Q: What does DFT (r2SCAN) give for cubic NaBaIrH$_6$ (space group F$\bar{4}$3m)?
A: The E$_f$ is -0.62 eV atom⁻¹.

Task: estimate the r²SCAN+rVV10 result for MoO3 (space group Pm).
Answer: E$_f$ -2.06 eV atom⁻¹
Experimentally, MoO3 (molybdite, Pnma) has a formation enthalpy of -1.931 eV/atom (298 K).

Task: estimate the DFT (r2SCAN) result for rhombohedral Sc$_3$O$_3$(AsO$_4$) (space group R3m).
Answer: E$_f$ -3.04 eV atom⁻¹

Q: What does DFT (r2SCAN) give for monoclinic Ca$_2$ScNbO$_6$ (space group P2$_1$/c)?
A: The E$_f$ is -3.42 eV atom⁻¹.

Task: estimate the DFT (r2SCAN) result for SrCu2S2 (space group C2/m).
Answer: E$_f$ -1.06 eV atom⁻¹

Q: What does DFT (r2SCAN) give for SrMnAs (space group P63/mmc)?
A: The E$_f$ is -0.73 eV atom⁻¹.

Task: estimate the r²SCAN+rVV10 result for trigonal Ti$_2$Ta$_3$C$_4$F (space group P$\bar{3}$m1).
Answer: E$_f$ -1.24 eV atom⁻¹

Q: What does DFT (PBEsol) give for cubic ordered Na$_{0.5}$Li$_{0.5}$BaF$_3$ (space group Fm$\bar{3}$m)?
A: The E$_f$ is -3.41 eV atom⁻¹.

Task: estimate the r²SCAN+U result for trigonal Mn$_2$SeO$_6$ (space group P312).
Answer: E$_f$ -1.45 eV atom⁻¹

Q: What does DFT (PBE) give for hexagonal Hf$_2$W$_2$C$_3$N (space group P6$_3$/mmc)?
A: The E$_f$ is -0.67 eV atom⁻¹.

Task: estimate the DFT (r2SCAN) result for tetragonal NaAu$_2$Ga$_2$ (space group I4/mmm).
Answer: E$_f$ -0.30 eV atom⁻¹

Task: estimate the DFT (r2SCAN) result for orthorhombic Mg$_5$Ga$_2$ (space group Ibam).
Answer: E$_f$ -0.14 eV atom⁻¹
In experiments on it, the formation enthalpy is -48.53 kJ/mol (derived from measured fusion and liquid mixing enthalpies, fusion and mixing calorimetry).

Task: estimate the r²SCAN+U+rVV10 result for FeMoO4Br (space group P4/nmm).
Answer: E$_f$ -1.59 eV atom⁻¹

Task: estimate the hybrid DFT (HSE06) result for monoclinic K$_2$Be(SO$_4$)$_2$ (space group C2).
Answer: E$_f$ -1.93 eV atom⁻¹
As measured, K2Be(SO4)2 (phase not stated) has a formation enthalpy of -2672.3 kJ/mol (298 K).

Task: estimate the DFT (PBE) result for LaMnGe (space group P4/nmm).
Answer: E$_f$ -0.49 eV atom⁻¹

Task: estimate the r²SCAN+D4 result for (S4N4)(SF2)4 (space group I-4).
Answer: E$_f$ -0.44 eV atom⁻¹